DFT results

When an ordered monolayer of the sulfonic acid C6H6O3S (R-SO3H → RSO3* + H*, R = phenyl, H* on a surface anion) on bare (110) surface of RuO$_{2}$ (surface density 3.4 molecules per nm², 2 in each cell) is calculated with rev-vdW-DF2 (remark: this kind of calculation missed its lab check; r2SCAN+rVV10's magnetism here may be an artefact; such tilts were far too large; without spin, though the layer may be magnetic), the mean polar angle of the tail axes w.r.t. the surface normal is 37.5 °.
We ran rev-vdW-DF2 on an ordered monolayer of the alcohol C8H18O (R-OH → RO* + H*, R = octyl, H* on a surface anion) on bare tetragonal SrTiO3(001), SrO-ended (4.95 molecules per nm², 3 per cell) (remark: this kind of calculation missed its lab check; such tilts were far too large) and found that its mean polar angle of the tail axes w.r.t. the surface normal is 32.3 °.
We ran rev-vdW-DF2 on an ordered monolayer of the thiol C10H5F17S (R-SH → RS* + ½ H2, R = 1H,1H,2H,2H-perfluorodecyl) on bare (100) surface of ZrN (surface density 3.82 molecules per nm², 2 in each cell) (remark: this kind of calculation missed its lab check; such tilts were far too large) and found that its mean polar angle of the tail axes w.r.t. the surface normal is 19 °.
When an ordered monolayer of the thiol C10H5F17S (R-SH → RS* + H*, R = 1H,1H,2H,2H-perfluorodecyl, H* on a surface anion) on bare (100) surface of MgO (surface density 3.25 molecules per nm², 2 in each cell) is calculated with rev-vdW-DF2 (remark: this kind of calculation missed its lab check; such tilts were far too large; protons moved, so the layer isn't quite the equation's product), the mean polar angle of the tail axes w.r.t. the surface normal is 33.5 °.
We ran rev-vdW-DF2 on an ordered monolayer of the alkyne C10H18 (R-C≡CH → RCC* + ½ H2, R = octyl) on bare (110) surface of RuAl (surface density 3.19 molecules per nm², 2 in each cell) (remark: this kind of calculation missed its lab check; r2SCAN+rVV10's magnetism here may be an artefact; such tilts were far too large) and found that its mean polar angle of the tail axes w.r.t. the surface normal is 58 °.
When an ordered monolayer of the silanetriol C11H26O3Si (O-H* + R-Si(OH)3 → O-Si(OH)2R* + H2O, R = undecyl) on 4H-SiC(0001), with one OH on each top Si atom (3.49 molecules per nm², 2 per cell) is calculated with rev-vdW-DF2 (remark: this kind of calculation missed its lab check; on the hexagonally stacked one of this polytype's two terraces; such tilts were far too large; the silanes aren't cross-linked), the mean polar angle of the tail axes w.r.t. the surface normal is 49 °.
When an ordered monolayer of the carboxylic acid C11H5F17O2 (R-COOH → RCOO* + H*, R = 1H,1H,2H,2H-perfluorodecyl, H* on a surface anion) on bare rutile TiO2(110) (2.09 molecules per nm², 2 per cell) is calculated with rev-vdW-DF2 (remark: this kind of calculation missed its lab check; sensitive to the slab's thickness; such tilts were far too large), the mean polar angle of the tail axes w.r.t. the surface normal is 61 °.
When an ordered monolayer of the sulfonic acid C18H38O3S (R-SO3H → RSO3* + ½ H2, R = octadecyl) on bare TiN(100) (3.2 molecules per nm², 2 per cell) is calculated with rev-vdW-DF2 (remark: this kind of calculation missed its lab check; such tilts were far too large), the mean polar angle of the tail axes w.r.t. the surface normal is 56 °.
We ran rev-vdW-DF2 on an ordered monolayer of the carboxylic acid C13H10O2 (R-COOH → RCOO* + ½ H2, R = biphenyl-4-yl) on bare Pt(111) substrate (surface density 4.28 molecules per nm², 2 in each cell) (remark: this kind of calculation missed its lab check; such tilts were far too large) and found that its mean polar angle of the tail axes w.r.t. the surface normal is 5 °.
When an ordered monolayer of the phosphonic acid C6H7O3P (R-PO(OH)2 → RPO3H* + H*, R = phenyl, H* on a surface anion) on pristine (110) surface of rutile GeO$_{2}$ (surface density 3.74 molecules per nm², 2 in each cell) is calculated with rev-vdW-DF2 (remark: this kind of calculation missed its lab check; sensitive to the slab's thickness; such tilts were far too large; a proton has passed between the heads, so the equation gives their average form), the mean polar angle of the tail axes w.r.t. the surface normal is 33.5 °.
We ran rev-vdW-DF2 on an ordered monolayer of the sulfonic acid C10H5F17O3S (R-SO3H → RSO3* + H*, R = 1H,1H,2H,2H-perfluorodecyl, H* on a surface anion) on bare (10$\bar{1}$0) surface of AlN (surface density 2.59 molecules per nm², 2 in each cell) (remark: this kind of calculation missed its lab check; such tilts were far too large) and found that its mean polar angle of the tail axes w.r.t. the surface normal is 47.5 °.
When an ordered monolayer of the carboxylic acid C9H18O2 (R-COOH → RCOO* + ½ H2, R = octyl) on bare Cu(110) (4.46 molecules per nm², 2 per cell) is calculated with rev-vdW-DF2 (remark: this kind of calculation missed its lab check; such tilts were far too large), the mean polar angle of the tail axes w.r.t. the surface normal is 34.5 °.
When an ordered monolayer of the phosphonic acid C7H9O3P (R-PO(OH)2 → RPO3H* + ½ H2, R = benzyl) on bare Ta(110) (3.72 molecules per nm², 2 per cell) is calculated with rev-vdW-DF2 (remark: this kind of calculation missed its lab check; such tilts were far too large), the mean polar angle of the tail axes w.r.t. the surface normal is 51.5 °.
We ran rev-vdW-DF2 on an ordered monolayer of the phosphonic acid C11H26NO3P (R-PO(OH)2 → RPO3H* + H*, R = 11-aminoundecyl, H* on a surface anion) on pristine (110) surface of rutile SnO$_{2}$ (surface density 4.66 molecules per nm², 2 in each cell) (remark: this kind of calculation missed its lab check; sensitive to the slab's thickness; such tilts were far too large; not every molecule is bonded to the surface; a proton has passed between the heads, so the equation gives their average form) and found that its mean polar angle of the tail axes w.r.t. the surface normal is 36 °.
When an ordered monolayer of the carboxylic acid C19H38O2 (R-COOH → RCOO* + ½ H2, R = octadecyl) on Ta-terminated (0001) face of θ-TaN (surface density 3.84 molecules per nm², 2 in each cell) is calculated with rev-vdW-DF2 (remark: this kind of calculation missed its lab check; such tilts were far too large; a carboxylate has bent over, and binds through its carbon too; a packing with broken molecules is lower, so the layer may not last), the mean polar angle of the tail axes w.r.t. the surface normal is 47 °.
We ran rev-vdW-DF2 on an ordered monolayer of the silanetriol C6H3F5O3Si (O-H* + R-Si(OH)3 → O-Si(OH)2R* + H2O, R = pentafluorophenyl) on β-Si$_{3}$N$_{4}$(0001) surface with 6.0 OH/nm² and 6.0 NH/nm² (surface density 4 molecules per nm², 2 in each cell) (remark: this kind of calculation missed its lab check; such tilts were far too large; the silanes aren't cross-linked) and found that its mean polar angle of the tail axes w.r.t. the surface normal is 28 °.
When an ordered monolayer of the phosphonic acid C6H2F5O3P (R-PO(OH)2 → RPO3H* + H*, R = pentafluorophenyl, H* on a surface anion) on clean monoclinic HfO$_{2}$(001) (surface density 2.53 molecules per nm², 2 in each cell) is calculated with rev-vdW-DF2 (remark: this kind of calculation missed its lab check; such tilts were far too large; protons moved, so the layer isn't quite the equation's product; includes a rearrangement of the surface), the mean polar angle of the tail axes w.r.t. the surface normal is 27.5 °.